First-principles data

crystal	case	functional	remark	result
bond cleavage in adsorbed Si2H6 yielding SiH3SiH2* + H* on the Mo/Si termination of tetragonal MoSi2(110)	-	r2SCAN+rVV10//rev-vdW-DF2	not checked against measurements; an adsorbate has partly split	surface reaction energy ΔE, each adsorbate in its own cell -0.34 eV
amorphous mixed oxide of indium, gallium and zinc in the atomic proportions 3:2:1	O atom (neighbours Ga at 1.87 Å (which has 4 O), Ga at 1.92 Å (4 O), Ga at 1.92 Å (4 O); 2.65 Å from the defect) at an O vacancy holding one H (charge +1; as H on metal; the missing O was bonded to 2 In and 2 Ga; nearest metals Ga at 2.1 Å, In at 2.2 Å, In at 2.2 Å, Ga at 2.4 Å and In at 3.5 Å)	HSE06 on r2SCAN geometries	such values missed their lab check; a learned potential made the glass	¹⁷O NMR quadrupolar coupling parameter C_Q 4.98 MHz; electric-field-gradient (EFG) asymmetry η 0.08
dissociation of adsorbed Ti(NH3)F4 into adsorbed Ti(NH2)F4 and H on the N/Ti-terminated TiN(100) surface	-	harmonic transition-state theory on rev-vdW-DF2	this method missed its lab check on barriers	log10(k1/s⁻¹), forward step, T = 200 °C -2.0; log10(k1/s⁻¹), forward step, T = 300 °C 0.3; log10(k1/s⁻¹), forward step, T = 400 °C 2.0; log₁₀(k_−1/s⁻¹), reverse step, per site with θ = 1 for each reacting adsorbate, T = 300 °C 4.3
ZnO (zinc(II) oxide)	vacancy on the Zn sublattice (VZn), total spin moment of 3 μB in the +1 charge state and 2 μB in the 0 charge state	HISS	such values missed their lab check	Franck–Condon relaxation energy in charge state +1 after a vertical transition from charge state 0 0.93 eV; dimensionless Huang–Rhys coupling constant S for the defect relaxing in charge state +1 from its charge 0 geometry 31; effective vibrational energy ħΩ of the charge +1 state along the +1/0 configuration coordinate 26 meV; Franck–Condon relaxation energy in charge state 0 after a vertical transition from charge state +1 1.08 eV; dimensionless Huang–Rhys coupling constant S for the defect relaxing in charge state 0 from its charge +1 geometry 31; effective vibrational energy ħΩ of the charge 0 state along the +1/0 configuration coordinate 31 meV